Ga2AgNaTe4 in I-4
functional: DFT (PBEsol)
remark: without LO-TO splitting
highest Γ-point phonon frequency: 204 1/cm